melt-quenched amorphous InGaZnO4 (quench rate 3 K/ps), Ga atom (neighbours O at 1.82, 1.83, 1.88 and 1.88 Å; nearest metal Ga at 3.00 Å), no defects, quench #4 by r2SCAN ΔSCF (remark: not checked against measurements; a learned potential made the glass) => ΔEB(Ga 2p) with respect to the pristine-film Ga average 0.08 eV